Calculated properties

low-density amorphous InGaZnO₄ (5.53 g/cm³), Ga atom (bonded to 4 O; to 5 O without the defect; 3.59 Å from the defect) at interstitial H (charge -1; as H on metal; nearest metals In at 1.9 Å, In at 2.3 Å, Ga at 3.2 Å, In at 3.2 Å and In at 3.3 Å) by r²SCAN (remark: such values missed their lab check; a learned potential made the glass; usually not the lowest form at this charge) -> NQCC C_Q for Ga-71 17.0 MHz, electric-field-gradient (EFG) asymmetry η 0.72
wurtzite Al0.67Sc0.33N with Y on 8.33% of the cation sites, (0001) film at -2% biaxial strain, one quasi-random Al28Sc16Y4N48 cell, lowest unconstrained path found for polarization reversal in 48 formula units by r2SCAN+rVV10 (remark: not checked against measurements) -> ferroelectric switching barrier 73.7 meV per formula unit
initially bare β-Si3N4(10-10), after adsorbing 1.5 HF per nm², reaction HF(g) → HF(surface, split or whole), 1.32 nm² cell by RPBE//r2SCAN+rVV10 (remark: not checked against measurements; a rebuilt layer, which a real surface needn't reach) -> mean energy of reaction for building up this coverage from zero -4.23 eV, mean energy change of the reaction on going from 0.8 nm⁻² to this coverage -4.32 eV
single gas-phase pair of neutral F and Ca atoms, different orbitals for different spins, lowest state found by scalar-relativistic r2SCAN -> N_α − N_β at R = 1.6 Å 1
Cl substituting for Si at the metastable form of the coincidence interface of Si-terminated NiSi2(111) with O-terminated α-quartz SiO2(0001), 0.88 nm² of interface per solute atom, surface cell ratio 7:4, relative rotation 19.1°, residual SiO₂ strain 2.4% / 2.4% by RPBE (remark: not checked against measurements; an idealized interface, with no sites tried inside the SiO2; the partner has distorted; the clean interface may be only metastable; the solute relaxes over 1 Å off that site) -> ΔE_seg for the lowest-energy segregation site, bulk NiSi₂ substitutional reference (negative = attractive) -3.25 eV
In-Zn-O in the amorphous phase (In:Zn at. ratio 1:5), O atom (bonded to 4 Zn; 3.29 Å from the defect) at interstitial H (charge -1; as a hydroxyl; nearest metals In at 2.3 Å, Zn at 2.4 Å, Zn at 2.5 Å, Zn at 2.5 Å and Zn at 2.6 Å) by HSE06 on r2SCAN geometries (remark: such values missed their lab check; a learned potential made the glass; metals trap two of the electrons, and in HSE06 such forms are almost never as stable as charge +1; the sign means little, as η is near 1) -> ¹⁷O C_Q -1.08 MHz
elemental silver [Fm3̄m], substitutional Ru by RPBE (remark: it's magnetic in only some functionals) -> Ru defect site moment along the supercell's total magnetic moment 1.03 μB
zinc-blende indium(III) phosphide [F4̄3m], O dopant on a P site, total spin moment of 0 μB in the +1 charge state and 1 μB in the 0 charge state by HSE (remark: such values missed their lab check) -> reorganization energy in charge state +1, from the optimized geometry of charge state 0 0.12 eV, Huang–Rhys factor S for relaxation in charge state +1 from the geometry of charge state 0 5.3, effective phonon frequency ħΩ for charge state +1 in the +1/0 configuration coordinate diagram 20 meV, reorganization energy in charge state 0, from the optimized geometry of charge state +1 0.12 eV, Huang–Rhys factor S for relaxation in charge state 0 from the geometry of charge state +1 5.2, effective phonon frequency ħΩ for charge state 0 in the +1/0 configuration coordinate diagram 21 meV
cobalt disilicide [Fm3̄m], CaF2-type, uniaxial tensile stress along [100] superimposed on a fixed hydrostatic pressure of 4 GPa, other stresses relaxed, stress and strain measured from the pressurized state by r²SCAN (remark: run without spin, though a magnetic state lies lower at the highest stress) -> transverse strain along [010] at 1% tensile strain -0.4 %, transverse strain along [010] at 2.5% tensile strain -0.9 %, transverse strain along [010] at 5% tensile strain -1.8 %, transverse strain along [010] at 7.5% tensile strain -2.7 %, transverse strain along [010] at 10% tensile strain -3.5 %, transverse strain along [010] at 12.5% tensile strain -4.2 %
SrAg [Pnma], r2SCAN structure, axes b < c < a by HSE06 + Boltzmann transport with a constant mean free path (remark: not checked against measurements) -> transverse orbital magnetoresistance Δρ/ρ at Bλ = 100 T nm (averaged over three axes) 3.0 %, transverse orbital magnetoresistance Δρ/ρ at Bλ = 1000 T nm (averaged over three axes) 57 %, orbital magnetoresistance with field parallel to current (average of three axes, B times mean free path = 100 T nm) 1.3 %, orbital magnetoresistance with field parallel to current (average of three axes, B times mean free path = 1000 T nm) 22 %
pristine W(110), reaction [C5H7O2]* + Mo(NMe2)4 → NMe2* + [C5H7O2]Mo(NMe2)3* (Mo(NMe2)4 = tetrakis(dimethylamido)molybdenum) at a full inhibitor layer of acetylacetone (enol) (bound by Hacac → C5H7O2* + ½ H2; 2.7 per nm²), less one molecule per cell,, supercell area of 1.48 nm² by r2SCAN+rVV10 (remark: not checked against measurements) -> reaction energy from the separated reactants to the adsorbed products -0.51 eV
silylation channel of the gas-phase CrO₂Cl₂ + Si₂H₆ reaction leading to CrO₂(SiH₃)Cl + SiH₃Cl by CCSD(T)//ωB97X-D3(BJ) (remark: not checked against measurements; its basis overbinds saddles with such heavy atoms, so the barrier is probably too low) -> enthalpy barrier at 298 K with respect to the free reactants on the singlet potential energy surface 130.7 kJ/mol
originally bare m-HfO₂(1̄11) slab with 1.5 S atoms/nm² substituted on O sites, reaction O(surface) + H2S(g) → S(surface) + H2O(g), cell area 1.31 nm² by RPBE//r2SCAN+rVV10 (remark: not checked against measurements) -> mean energy of reaction for building up this coverage from zero -0.20 eV, mean energy change of the reaction on going from 0.8 nm⁻² to this coverage -0.14 eV
Si(100)-(2×1), with one F on each dimer atom, Cl atom (bonded to Si of the surface) of reacted BCl3 (split into BCl2F (with F from the slab, with no bond to the surface) and Cl (on Si)), coverage 0.85 per nm² by HSE06 ΔSCF on r2SCAN+rVV10 geometries (remark: not checked against measurements; other products may be lower) -> Cl 2p3/2 XPS chemical shift referenced to the Cl atom bonded to B in the free BCl₃ molecule -1.70 eV
Cr–Cl bond cleavage on electron attachment to gas-phase CrCl giving Cl⁻ and neutral Cr by CCSD(T)//ωB97X-D3(BJ) (remark: not checked against measurements) -> 0 K thermochemical limit for the reaction 0.36 eV
gaseous dicarbonyl(cyclopentadienyl)cobalt (CoCp(CO)2), O atom (bonded to C; one of 2 alike), single molecule in vacuum by HSE06 ΔSCF on r2SCAN+rVV10 geometries -> E_B(O 1s) (E_vac = 0, calibrated to one experimental line) 539.10 eV, ΔBE(O 1s) vs. gas-phase H₂O (reference O bonded to 2 H) -0.80 eV
gas-phase reaction Al(hfac)3 + H2O → Al(OH)(hfac)2 + Hhfac, hfac: hexafluoroacetylacetonato by PBE0-D3(BJ) -> absolute value of the TS imaginary frequency 482 cm^-1, breaking O-H bond length in the transition state 1.394 Å, breaking Al-O bond length in the transition state 2.244 Å, O···H separation in the TS structure for the nascent bond 1.096 Å, Al···O separation in the TS structure for the nascent bond 1.787 Å
the gas-phase dissociation Ti(NMe2)(OH)⁻ → Ti(NMe2) + OH⁻ by ωB97M-V//ωB97X-D3(BJ) (remark: not checked against measurements; a ground state's spin is unsure) -> 0 K dissociation energy 3.95 eV
clean GaN(0001̄)-(2×2) surface with Ga adatoms, neutral O atom on N's site, surface supercell of 1.05 nm² by r2SCAN+rVV10 (remark: the polar slab has an unscreened field; the reference has a trapped carrier, so it depends on that one's depth) -> mean length of the O atom's bonds to the host (in the top atomic layer (a threefold site)) 1.88 Å, mean length of the O atom's bonds to the host (in the fifth atomic layer) 2.04 Å
LaF₃ (0001), ligand transfer F* + Sn(acac)2 → acac* + SnF(acac), which hands acac to a top La atom (originally bonded to 9 F), cell area 1.33 nm² by RPBE//r2SCAN+rVV10 (remark: r2SCAN+rVV10 missed its lab check on barriers; a higher saddle may lie on the way; a lower path may exist; the ligand ends on another atom; the saddle covers only a later part of the step) -> largest cumulative energy rise from any state to a later one on the reaction and desorption pathway 0.92 eV
clean Si0.5Ge0.5(001)-2×1, band of the antisymmetric Si-Cl stretch of Cl bonded to Si (one mode per cell) at the reacting site after the step SiH2Cl2(g) → SiHCl2* + H* (at the two atoms of one dimer (bare Si and bare Si)), simulation cell of 2.5 nm² by r2SCAN+rVV10 (remark: the product may have lower forms) -> harmonic frequency 561 cm^-1
SiH₃OCH(CH₂N(CH₃)₂)(CH₃)* → SiH₂OCH(CH₂N(CH₃)₂)(CH₃)* + H* on the Si-terminated NiSi₂(111) surface by RPBE//rev-vdW-DF2 (remark: it probably has a faster way to split) -> E_a,app (from the gas-phase reactant) 1.38 eV
[AlCl(OH)(H₂O)₄]⁺(aq), singlet state, octahedral geometry by ωB97M-V/SMD//B3LYP-D4 with no outer waters -> Al–Cl Wiberg BO 0.65, WBI(Al–OH) 0.59, smallest Wiberg bond order among the Al–OH2 bonds 0.31, maximum Al–OH₂ Wiberg bond index 0.33
alpha-quartz SiO2 [P3221], B on Si's site next to interstitial F, charge -1, C1 symmetry, local vibrational mode: the highest of 4, mainly a stretch of O-B by HSE06 at r2SCAN's lattice (remark: its lab check passed, but had no case like this) -> harmonic vibrational frequency 1395 cm^-1